Within OFR2, Cd incorporated on the Ga sublattice in trigonal Cr1 Ga2 Nb6 [No. 157] (on 1 of 6 sublattice sites) is found to have a mean density of states in a window of roughly ±0.4 eV centred on EF of 0.891 states/eV per atom.
rhombohedral Pr1 Te2 Tl1 [No. 166] was studied in PET-OMat-S (machine-learned potential), where its mean atomic volume equals 38 Å³ per atom.
Within PBEsol+DMFT, the tetragonal Cu1 Mo1 Pt2 (110) surface [No. 123] (3.9 Å thin film) is found to have a max. long-lived d moment (PM state) of 0.237 Bohr magnetons, a max. d-shell μ_inst of 1.817 Bohr magnetons and a QP mass enhancement of 1.080.
Cu incorporated on the Cd sublattice (site 2 of 2) in monoclinic Cd2 Hg1 Mg3 S6 [No. 8] (on 1 of 6 sublattice sites) was studied in PET-OMat-S+D3(BJ) (machine-learned potential), where its ΔE_sub equals 1.4 eV.